{"compound": "NbTa₃N₄O₄", "space_group": "No. 5", "method": "HSE06", "remark": "doubtful: it includes the strain energy of another functional's geometry", "energy of mixing from TaNO and NbNO in the I41md structure [meV/atom]": 0.084}